{"compound": "CN", "space_group": "Pnnm", "method": "evGW0@r²SCAN", "calculated VBM–CBM gap [eV]": 5.93}
{"compound": "Pb4MgSeTe4", "space_group": "I4/mmm", "method": "WC", "average volume per atom [Å³/atom]": 31.7}
{"compound": "AgSbTe", "space_group": "Pnma", "method": "SG4", "E_f [eV atom⁻¹]": 0.06}
{"compound": "RuPdMgGe2", "space_group": "I-4m2", "method": "PBEsol", "average volume per atom [Å³/atom]": 17.0}
{"compound": "AlNaSe2", "space_group": "I-42d", "system": "on the lattice of AgAlSe2", "method": "HSE06", "calculated direct gap Eg,dir [eV]": 4.352, "harmonic mean of the directional hole effective masses [m_0]": 1.644}
{"compound": "AlInCu2O4", "space_group": "P2/m", "system": "at 4.5 GPa", "method": "LDA", "electron effective mass m* [m_0]": 0.58}
{"compound": "TaNb11", "space_group": "Cmmm", "method": "r²SCAN+D3(BJ)-ATM", "average volume per atom [Å³/atom]": 17.8}
{"compound": "Ni2CuS6", "space_group": "C2/m", "method": "rVV10", "remark": "without LO-TO splitting", "highest optical phonon frequency at Γ [cm^-1]": 442}